Calculations on ScAgSe2 [P-3m1] (at 3 GPa) with PBEsol yield a lowest optical phonon at the zone centre (negative if imaginary) of 74.55 cm⁻¹, a mean lattice thermal conductivity at 300 K of 1.713 W/(m K), a lattice thermal conductivity across the c axis at 300 K of 1.788 W/(m K), a lattice thermal conductivity along the c axis at 300 K of 1.562 W/(m K) and a mean lattice thermal conductivity at 300 K with a single isotope of each element of 1.717 W/(m K).
Calculations on LaCu2SnGe [#107] with PBEsol yield a resistivity times mean free path, ρλ (along c) of 14.40 10⁻¹⁶ Ω m².
Calculations on Y2CBr2 [R-3m] (+1.2% shear strain between [11-20] and [0001]) with HSE06+D3 yield a calculated smallest direct gap of 1.703 eV, an energy relative to the unstrained cell of 0.056 meV/atom and a shear stress of 0.054 GPa.
With HSE06, we obtain for CaCdGe [#129] (remark: without LO-TO splitting) a top optical phonon of 186 cm-1.
Calculations on Mo4MgGeC2 [P-6m2] with PET-MAD-S 1.6 (machine-learned potential) yield an energy of formation of 0.0 eV/atom.
With r2SCAN, we obtain for In5P3As2 [#5] a volume of 27 Å³/atom.
With BEEF-vdW, we obtain for Pt3P2 [P-4m2] an energy of formation of -0.2 eV/atom.
With PBEsol, we obtain for NaKS [#129] a lowest optical phonon at the zone centre (negative if imaginary) of -78.52 cm⁻¹, a mean electronic relative permittivity of 3.784 and a long-wavelength refractive index (mean over directions) of 1.945.
With PBEsol, we obtain for SnGe3Se8 [#5] a mean distance from Ge to its 4 nearest neighbours of 2.374 Å and a mean distance from Sn to its 4 nearest neighbours of 2.554 Å.
With rVV10+SOC, we obtain for ZnThN2 [#59] a bulk modulus of 100 GPa.
Calculations on NiGaSn [F-43m] with r2SCAN yield an elastic constant C44 of 45.22 GPa, a Poisson's ratio (Hill average) of 0.317, a longitudinal speed of sound in a polycrystal of 4.574 km/s, a transverse speed of sound in a polycrystal of 2.368 km/s and an elastic Debye temperature of 305.7 K.
Calculations on MgRh2CuB [#123] (constrained to the MgRh2PtB lattice) with HSE06 yield a calculated band gap of 0.0 eV.
Calculations on Ba2ZrTiN4 [#82] (constrained to the Ba2HfZrN4 lattice) with HLE17 yield a calculated smallest direct gap of 2.533 eV.
Calculations on Hf2GaAl3 [R-3m] with HSE06 (remark: doubtful: it includes the strain energy of another functional's geometry) yield an energy of formation of -0.5 eV/atom.
Calculations on TiPt2S2Se4 [#156] (pressure: 4 GPa) with GFN1-xTB (tight binding) yield a lowest optical phonon at the zone centre (negative if imaginary) of -38.58 cm⁻¹.
Calculations on Hf2S [#164] with PET-OMAD-S (machine-learned potential) (remark: without LO-TO splitting) yield a top optical phonon of 365 cm-1.
With SevenNet-0+D3(BJ) (machine-learned potential), we obtain for C5H3ClN2O2 [#1] (pressure: 2 GPa) (remark: without LO-TO splitting) a top optical phonon of 3293 cm-1.
Calculations on AlSb [P63/mmc] with HSEsol yield a density of states within about 0.2 eV of the Fermi level of 0.260 states/eV per atom and a mean Fermi velocity of 8.662 10⁵ m/s.
Calculations on Ga2N [#166] with HSE06 yield a calculated band gap of 0.0 eV.
Calculations on MgHfPtZn [#216] (pressure: 5 GPa) with r2SCAN yield a volume of 16 Å³/atom.
With optB88-vdW, we obtain for CaPdAlSi2 [I-4m2] (+3.6% biaxial strain in the (100) plane) a density of states within about 0.2 eV of the Fermi level of 0.225 states/eV per atom, an energy relative to the unstrained cell of 24.88 meV/atom and a mean in-plane stress, positive in tension of 6.013 GPa.
With GLLB-SC, we obtain for Li2HfN2 [#164] a calculated smallest direct gap of 4.387 eV.
With PBEsol, we obtain for Ca2Sc2Si2O [I4/mmm] a lowest optical phonon at the zone centre (negative if imaginary) of 147.7 cm⁻¹.
Calculations on Sc2TaPt3 [#71] with HISS yield a density of states within about 0.2 eV of the Fermi level of 0.308 states/eV per atom.